Crystal  Symmetry  Method  Theoretical density [g/cm³]  Formation energy with respect to competing phases [meV per atom]  Cohesive energy Ec [eV/atom]  Fermi-level density of states [per eV per atom]
Tc2FeSi (technetium iron silicide)  Pmn21  r2SCAN  8.91  167  5.62  0.69